Simulation summary

At the HSE06+rVV10 on r²SCAN+rVV10 geometries level, Ti single atom on pristine 1H-phase WS2 monolayer, free-standing (remark: the same calculation in r2SCAN+rVV10 missed its lab check; a lower state that displaces an atom of the sheet isn't counted) shows an E_b at the lowest-energy site, relative to the free atom (positive = bound) of 1.65 eV. At the vdW-DF2 level, Ru(EtCp)2 adsorbed on bare Ti(0001) (coverage 0.84 per nm², reacted: split into RuC14H16 (on Ti) and 2 × H (on Ti), 1 Ru-C and 2 C-H bonds opened) (remark: the same calculation in r2SCAN+rVV10 missed its lab check; other products may be lower) shows an E_ads for reactive adsorption from the gas phase (negative if exothermic) of -4.34 eV. According to RPBE//rev-vdW-DF2, the reaction Ti(C6H6)2(g) + 2 SiH2I2(g) → TiSi2(s) + 2 C6H6(g) + 4 HI(g), per Ti(C6H6)2 consumed (remark: this method missed its lab check, putting depositions too far uphill) has a reaction energy (electronic) of 0.44 eV, a thermodynamic driving force as ΔG of reaction at 200 °C, each gas at 1 bar of -1.43 eV, a thermodynamic driving force as ΔG of reaction at 300 °C, each gas at 1 bar of -1.79 eV and a thermodynamic driving force as ΔG of reaction at 400 °C, each gas at 1 bar of -2.15 eV. At the HSE06 on r²SCAN geometries level, an In atom (bonded to 6 O; 3.80 Å from the defect) at an O vacancy (charge +2; the missing O was bonded to 1 In and 2 Ga; nearest metals Ga at 1.7 Å, Ga at 1.9 Å, In at 2.2 Å, In at 3.2 Å and Ga at 3.5 Å) in amorphous indium gallium oxide with an atomic In:Ga ratio of 1:2 (remark: such values missed their lab check, which had only other elements; a learned potential made the glass; the sign means little, as η is near 1) shows a ¹¹⁵In C_Q of 179 MHz. At the r²SCAN+rVV10 level, AsH3 adsorbed on β-Si3N4(0001) with 6.0 NH2 and 6.0 NH per nm² (coverage 0.67 per nm², intact) shows a shortest nonbonded As···N distance between adsorbate As and surface N of 3.30 Å and a largest Δd(As-H) on adsorption of 0.008 Å. At the ωB97X-D3(BJ) level, gaseous MnCl(CO) (name: carbonylchloromanganese) shows a Mn partial atomic charge (Hirshfeld) of 0.41 e, a Cl partial atomic charge (Hirshfeld) of -0.32 e, a total Hirshfeld charge of the carbon monoxide ligand of -0.09 e, a Hirshfeld spin on Mn of 4.20, a Hirshfeld spin on Cl of 0.08 and a Hirshfeld spin density on the CO ligand of -0.28. According to PBE0-D3(BJ)//ωB97X-D3(BJ), the gas-phase dissociative electron attachment e⁻ + CuCl(SMe2) → Cu(SMe2)⁻ (as loosely held pieces) + Cl (remark: not checked against measurements; a ground state's spin is unsure) has a thermochemical threshold E_th(0 K) of 4.07 eV. At the r²SCAN+rVV10 level, the reaction [C2H3O2]* + Hf(NMe2)4 → NMe2* + [C2H3O2]Hf(NMe2)3* (Hf(NMe2)4 = tetrakis(dimethylamido)hafnium) at a full inhibitor layer of acetic acid (bound by AcOH + OH* → C2H3O2* + H2O; 5.7 per nm²) on native oxide of Co metal (wurtzite CoO(0001) model, 5.7 bridging OH groups per nm²) (1.40 nm² cell) (remark: not checked against measurements; an unconfirmed saddle) shows an apparent barrier (transition state vs. separated reactants) of 0.80 eV and an energy barrier with respect to the adsorbed state of 1.38 eV. At the r²SCAN+rVV10 + transition-state theory with a kT/h prefactor level, a Si dangling bond (backed by three O) near the interface of SiO2 on Si(001) (model 2) (2.6 Å into the amorphous SiO2 from interface 1, total charge 0, reaction: Si-H + H2O → Si-OH + H2) (remark: one path at one site in one model; not checked against measurements) shows a log10(k_forward [s⁻¹]), ZPE included, at 125 °C of -7.8 and a log10(k_forward [s⁻¹]), ZPE included, at 400 °C of 0.9. According to rev-vdW-DF2//r²SCAN+rVV10, Sn(NMe2)4 adsorbed on fluorinated β-Ga2O3(010), with 2.9 terminal F and 8.7 bridging F per nm² (coverage 0.73 per nm², intact) (remark: not checked against measurements; the surface is metastable, as it has a lower form) has an adsorption energy, defined as E(adsorbate/surface) − E(surface) − E(free adsorbate) of -3.34 eV. According to rev-vdW-DF2//r²SCAN+rVV10, the reaction MoO2Cl2 → MoO2Cl* + Cl* at a full inhibitor layer of trimethoxy(propyl)silane (bound by Si(nPr)(OMe)3 + H* → SiC5H13O2* + CH4O; 2.5 per nm²) on amorphous HfO2 surface with an OH density of 6.7 nm⁻² (1.19 nm² cell) (remark: not checked against measurements; in the adsorbed product the ligand only bridges to the surface; one patch of a glass that a learned potential made) has a reaction energy from the separated reactants to the adsorbed products of -0.86 eV. According to ωB97X-D3(BJ), gaseous VCl3(NCO) (name: trichloro(isocyanato)vanadium) has a V partial atomic charge (Hirshfeld) of 0.43 e, a Hirshfeld atomic charge of each Cl of -0.10 e, a Hirshfeld charge on the isocyanato ligand of -0.14 e, a Hirshfeld spin on V of 0.92, a Hirshfeld spin on each Cl of 0.03 and a Hirshfeld spin population on the isocyanato ligand of 0.02. According to HSE06 ΔSCF on r²SCAN+rVV10 geometries, a C atom (bonded to 3 H and N; C-N 1.45 Å) of intact adsorbed ZrCp(NMe2)3 on bare α-Al2O3(0001) (coverage 0.73 per nm²) (remark: not checked against measurements; partly dissociated, with a bond stretched by over 18%; at best metastable, as a reacted form is lower) has a C 1s core-level shift relative to C bonded to 3 H and N in gas-phase ZrCp(NMe2)3 of 0.23 eV. According to CCSD(T)//ωB97X-D3(BJ), I atom loss from gaseous CHBrI to form CHBr (remark: not checked against measurements; a ground state's spin is unsure; spin-contaminated) has a bond cleavage energy at 0 K of 2.36 eV. At the transition-state theory on rev-vdW-DF2//r²SCAN+rVV10 (no better than guessing on published processes) level, the initial uptake of MoCl5 after the inhibitor benzotriazole (100 Pa; a layer with a one-molecule gap in each cell wherever it stays) on bare TiN(100) against amorphous SiO2 terminated by 4.1 OH per nm² (precursor at 10 Pa) (remark: this method missed its lab check on sticking probabilities; first steps on ideal surfaces, not a film's selectivity; one patch of a glass that a learned potential made; the slab has a lower form; this approach missed its lab check on selectivity; uptake on SiO2 may be too low; uptake on TiN(100) is rough) shows a log10 of the uptake rate ratio, TiN(100) versus SiO2, 250 °C of -10.0. According to r²SCAN+rVV10, the reaction [C6H6N]* + Hf(NO3)4 → NO3* + [C6H6N]Hf(NO3)3 at a full inhibitor layer of aniline (bound by aniline → C6H6N* + ½ H2; 5.4 per nm²), less one molecule per cell, on Cu(111) (clean surface) (1.48 nm² cell) (remark: not checked against measurements; a higher saddle may lie on the way; a surface atom is drawn up, over an unknown barrier; an unconfirmed saddle) has an apparent barrier (transition state vs. separated reactants) of 2.25 eV and an energy barrier with respect to the adsorbed state of 2.71 eV.